Simulation summary

Formula, Space group, System, Theory, Remark, Result
gaseous Al(O)H, -, name: hydridooxoaluminium, ωB97X-D3(BJ), -, Al-O distance 1.592 Å; Al-H distance 1.563 Å; H-Al-O angle 180 degrees
Mn(CO)₃ + OH dissociation channel of the isolated Mn(OH)(CO)₃ molecule, -, -, PBE0-D3(BJ)//ωB97X-D3(BJ), not checked against measurements; the double hybrid and the other functionals disagree, bond dissociation energy at 0 K 3.90 eV
Σ5 (310)[001] symmetric tilt GB in CsCl-type RuAl with Sn on Al sites, -, 3.55 solute atoms/nm², PBEsol + Landauer transport, the same calculation in r2SCAN missed its lab check on pure metals' clean boundaries; may not be converged, specific resistance added to the clean boundary's 0.090 fΩ m²; specific resistance 2.34 fΩ m²; mean electron reflection probability 75.4 %; Landauer conductance per area 0.3226 ×10¹⁵ S/m²
InGaZnO₄ in the amorphous phase, -, "O vacancy (charge +1; the missing O was bonded to 2 Ga and 1 Zn; nearest metals Ga at 2.3 Å, Zn at 2.7 Å, Ga at 3.2 Å, Ga at 3.3 Å and Zn at 3.5 Å)", r²SCAN, not checked against measurements; a learned potential made the glass; this form is never the stable one in HSE06, "standard deviation of the whole ESR pattern from In, Ga and H hyperfine splittings 51.9 mT; standard deviation of the whole ESR pattern from In, Ga and H hyperfine splittings (without the nucleus that adds most) 4.2 mT; participation ratio of the spin (as a share of a cell of about 170 atoms) 0.048"
a-SiO₂ with an OH site density of 4.1 sites/nm², -, "reaction O-[C3H9Si]* + AlEt3 → O-AlEt2* + [C3H9Si]Et (AlEt3 = triethylaluminium) at a full inhibitor layer of (dimethylamino)trimethylsilane (bound by SiMe3(NMe2) + H* → SiC3H9* + C2H7N; 2.8 per nm²), less one molecule per cell,, 10 Pa gas pressure, 1.45 nm² cell", transition-state theory on optB88-vdW//r²SCAN+rVV10, not checked against measurements; one patch of a glass that a learned potential made; the slab has a lower form; with estimated vibrations, "log10 of the net rate per site in s⁻¹, ignoring competing reactions (150 °C) -17.7; log10 of the net rate per site in s⁻¹, ignoring competing reactions (250 °C) -14.7; log10 of the net rate per site in s⁻¹, ignoring competing reactions (350 °C) -12.7"
Ga₂O₃ in the amorphous phase, -, "Ga atom (with a share of the trapped electrons; neighbours O at 1.90, 1.91 and 1.96 Å; nearest metal Ga at 2.49 Å; 1.59 Å from the defect) at an O vacancy holding one H (charge -1; as H on metal; the missing O was bonded to 3 Ga; nearest metals Ga at 1.6 Å, Ga at 1.6 Å, Ga at 2.1 Å, Ga at 3.3 Å and Ga at 3.4 Å)", r²SCAN ΔSCF, "not checked against measurements; a learned potential made the glass; metals trap two of the electrons, and in HSE06 such forms are almost never as stable as charge +1; without the cell's charged background, about 0.2 eV higher per unit of positive charge", core-level Ga 2p binding-energy shift (relative to its element's mean in the defect-free film) -0.30 eV
amorphous In-Ga-Zn oxide (In:Ga:Zn = 1:3:2), -, "Zn atom (bonded to 4 O at 1.94 to 2.07 Å), defect-free, quenched sample 1", HSE06 on r²SCAN geometries, such values missed their lab check; a learned potential made the glass, quadrupole coupling C_Q of ⁶⁷Zn 23.2 MHz
the reaction CH3NH* → CH3* + NH* on Mo(111), -, -, RPBE//rev-vdW-DF2, not checked against measurements, reaction energy (each species adsorbed separately) -0.29 eV
cubic In₂O₃, -, "In vacancy, charge +2, spin 3/2, on the In site with 6 O at a mean 2.19 Å, about C2 symmetry, nucleus: O with 3 In at 2.17 to 2.27 Å, with the most spin, mean of 2 alike", HSE, "a lower, rearranged state exists; the state is in doubt; the ground state is unsure", principal ¹⁷O hyperfine value (smallest in size) 27.6 MHz; principal ¹⁷O hyperfine value (middle in size) 27.8 MHz; principal ¹⁷O hyperfine value (largest in size) -103 MHz; core-polarization part of the isotropic ¹⁷O hyperfine coupling 37.6 MHz
a-Si₃N₄ surface bearing 4.3 NH₂ groups and 4.3 NH groups per nm², -, "(2,4-dimethylpentadienyl)(ethylcyclopentadienyl)ruthenium adsorbed, surface cell area 1.16 nm²", ωB97M-V//r²SCAN+rVV10, not checked against measurements; one patch of a glass that a learned potential made; the slab has a lower form, molecular adsorption energy (negative if bound) -1.10 eV
"near-interfacial V_O in an amorphous Al₂O₃/InGa₃Zn₂O₈ bilayer, both layers amorphous", -, "5.2 Å into the amorphous Al2O3 from interface 1, total charge +2, reaction: H in the O vacancy + H on a nearby anion → the vacancy + H2", HSE, one path at one site in one model; the H2 is bound to the site; the products have a lower arrangement; not checked against measurements, reverse barrier 0.09 eV
a-In-Ga-Zn-O (In:Ga:Zn = 2:1:3) containing an O_i defect, -, "at a site where it rests at charge 0 as a peroxide ion, with O bonded to Zn at 1.95 Å, Zn at 2.13 Å, In at 2.24 Å, and O bonded to Zn at 2.02 Å, Ga at 2.16 Å, Zn at 2.47 Å", DD-PBE0, "a learned potential made the glass; not checked against measurements, and a related check on crystals missed; a single hole may be bound too weakly; one site in one model; a lower form of another sort isn't counted", transition level below conduction band (0/-1) 0.24 eV; transition level above valence band (0/-1) 2.76 eV
reaction SiH2SiH2* → 2 SiH2* on Si/Ti-terminated C54-TiSi2(131) (axes a < b < c), -, -, rev-vdW-DF2, "this method missed its lab check; the saddle has no imaginary mode on a rigid slab; the barrier may be too low, as DFT didn't follow the whole path", activation barrier from the adsorbed reactant 0.19 eV
2H-WSe₂, -, "W vacancy paired with a H interstitial defect, 2H polytype, at the measured lattice, charge -1, C2v symmetry, local vibrational mode: the 3rd highest of 3, a bend or wag of H across its bonds to W and W", GGA-PBEsol, the ground state's spin is unsure; may depend on the cell's size and k-points, harmonic wavenumber 734 cm-1
polar orthorhombic (Pca21) Hf0.5Zr0.5O2 with Sc on 12.5% of the cation sites and compensating vacancies on 3.12% of the O sites, -, "(111) film at +2% biaxial strain, one quasi-random Hf14Zr14Sc4O62 cell, single domain, axis 1 the long one and 3 along the polarization as counted from fluorite", GGA-PBEsol, not checked against measurements; the polar phase is strongly distorted, elastic constant C44 37 GPa; elastic constant C55 23 GPa; elastic constant C66 50 GPa
O-site N dopant in amorphous InGaZnO (In/Ga/Zn = 1/4/1), -, "O site, d(Ga–O) = 1.88, 1.89, 2.00 Å in the defect-free cell", r²SCAN, "a learned potential made the glass; not checked against measurements, and a related check on crystals missed; a single hole may be bound too weakly; one site in one model; may include the glass's own relaxation; includes a lasting rearrangement of the glass", effective correlation energy U 0.07 eV
surface reaction BH₂OC(CF₃)(CHC(CF₃)(O))(ads) → hfac(ads) + BH₂(ads) on Ir(111), -, hfac: hexafluoroacetylacetonate, r²SCAN+rVV10//rev-vdW-DF2, not checked against measurements; a bond is so stretched that an adsorbate may be little more than its pieces, reaction energy (each species adsorbed separately) -0.06 eV
the gas-phase dissociative ionization e⁻ + TiF2(OH)2 → TiF(OH)2⁺ + F + 2 e⁻, -, -, B2GP-PLYP-D3(BJ)//ωB97X-D3(BJ), not checked against measurements, thermochemical threshold energy at 0 K 13.64 eV
Heusler ScCu2In, Fm-3m, -, TASK, not checked against measurements, ballistic conductance per area (across the (001) plane) 0.532 ×10¹⁵ S/m²; ballistic conductance per area (across the (110) plane) 0.542 ×10¹⁵ S/m²; ballistic conductance per area (across the (111) plane) 0.578 ×10¹⁵ S/m²; ballistic conductance per area (mean over all planes) 0.552 ×10¹⁵ S/m²
free-standing (111) slab of monoclinic (P21/c) HfO₂ with 3 cation layers, -, "clean slab with optimized in-plane lattice vectors, areas as cleaved", one-shot HSE06 on r²SCAN+rVV10 orbitals and geometries, not checked against measurements; the k-mesh can miss a band edge, ionisation energy (mean of both faces) 8.02 eV; electron affinity (mean of both faces) 2.10 eV; computed band gap (counting any surface states) 5.92 eV
Cu(CH3C(CH2)CH3) adsorbed on Al-terminated θ-CuAl2(001), -, -, optB88-vdW//rev-vdW-DF2, the same calculation in rev-vdW-DF2 missed its lab check, "formation energy (against Cu(s), CH4(g) and H2(g)) 2.65 eV"
a 5-layer stack of WS2 in AbA CaC BcB CbC BaB stacking, -, "sites lettered from the bottom, anions in capitals", LDA, not checked against measurements, mean electrostatic potential at layer 2's atoms minus layer 1's (from the bottom) 90.8 mV; mean electrostatic potential at layer 3's atoms minus layer 2's (from the bottom) 77.7 mV; mean electrostatic potential at layer 4's atoms minus layer 3's (from the bottom) 0.0 mV; mean electrostatic potential at layer 5's atoms minus layer 4's (from the bottom) -90.0 mV
NH₂(ads) on clean Ru(0001), -, associative (non-dissociative) adsorption at 0.99 nm⁻², r²SCAN+rVV10, -, net Bader charge on the adsorbate -0.36 e; work function change on adsorption -0.45 eV; magnitude of the adsorbate's Hirshfeld spin moment 0.00 μB
one calcium atom on a free-standing graphene sheet with a four-atom vacancy (a carbon atom and its three bonded neighbours removed), -, -, HSE06+rVV10 on r²SCAN+rVV10 geometries, not checked against measurements; leaving the opening costs more, barrier to pass through the sheet from where it lands 0.82 eV
gaseous CoCl2Br, -, name: bromodichlorocobalt, ωB97X-D3(BJ), -, zero-point energy 0.093 eV
amorphous In-Ga-Zn oxide (In:Ga:Zn = 1:1:2), -, "O atom (bonded to 2 In and 2 Zn; 3.16 Å from the defect) at interstitial H (charge -1; as H on metal; nearest metals Zn at 1.7 Å, Zn at 1.9 Å, In at 2.2 Å, Zn at 2.7 Å and Ga at 3.5 Å)", r²SCAN, "not checked against measurements; a learned potential made the glass; usually not the lowest form at this charge; without the cell's charged background, about 0.2 eV higher per unit of positive charge; with the core hole its sign may differ", initial-state O 1s binding-energy shift (relative to its element's mean in the defect-free film) 0.31 eV; initial-state O 1s binding-energy shift (relative to the same atom without the defect) -0.19 eV
reaction Mo(OH)* → Mo* + OH* on Mo/N-terminated β-Mo2N(001), -, -, harmonic transition-state theory on rev-vdW-DF2, this method missed its lab check on barriers, "log10 of the forward rate constant in s⁻¹ (200 °C) 2.0; log10 of the forward rate constant in s⁻¹ (300 °C) 3.7; log10 of the forward rate constant in s⁻¹ (400 °C) 4.9; log10 of the backward rate constant in s⁻¹ (300 °C, per site at unit coverages) 10.9"
"O_i defect in amorphous In-Ga oxide, cation ratio In:Ga = 1:1", -, "at a site where it rests at charge 0 as a peroxide ion, with O bonded to In at 2.19 Å, In at 2.24 Å, Ga at 2.33 Å, and O bonded to Ga at 1.87 Å, In at 2.36 Å", HSE06 (relaxed in HSE06), "a learned potential made the glass; not checked against measurements, and a related check on crystals missed; the RPA puts such levels lower in energy; one site in one model", transition level below conduction band (0/-2) 0.83 eV
Sc-doped tetragonal (P42/nmc) HfO₂ with Sc on 6.25% of cation sites and compensating vacancies on 1.56% of O sites, -, "-3% biaxial strain relative to the polar phase's (001) plane, lowest-energy orientation for this phase, one Hf₃₀Sc₂O₆₃ SQS cell", r²SCAN, the same calculation in r2SCAN+rVV10 missed its lab check; the tetragonal cell has distorted in this method, energy relative to the polar Pca21 film 21.1 meV per formula unit
monolayer α-In₂Se₃, -, "in a form that is polar, but stacked as AbBaC, on its own relaxed lattice", r²SCAN+rVV10, not checked against measurements, energy relative to the polar form 7.01 meV per 5-atom cell
"slab model of the orthorhombic Pca21 Hf₀.₅Zr₀.₅O₂ (001) surface (free-standing, 6 cation layers)", -, "P along c, Hf and Zr ordered on alternate planes, 1×2 in-plane supercell, transfer of 1 O²⁻ per 53 Å² from the negative side to the positive side", r²SCAN+rVV10, not checked against measurements, energy of the crystal that it was cut from relative to the bulk monoclinic (P21/c) phase 39.3 meV per cation
amorphous Al₂O₃/amorphous InGaZnO₄ heterostructure, -, "O vacancy (charge 0; 6.4 Å into the amorphous InGaZnO4 from the interface; nearest its centre are In at 1.8 Å, Zn at 1.9 Å and In at 2.0 Å) in a stack", PBEsol on HSE06 geometries, atoms' shifts narrowly missed their lab check; one small model of the interface, initial-state O 1s binding-energy shift caused by the defect (one atom 3.7 Å from the defect's centre) 0.05 eV; initial-state Ga 2p binding-energy shift caused by the defect (one atom 3.7 Å from the defect's centre) 0.35 eV; initial-state O 1s binding-energy shift caused by the defect (one atom 3.8 Å from the defect's centre) 0.13 eV; initial-state O 1s binding-energy shift caused by the defect (one atom 3.9 Å from the defect's centre) 0.13 eV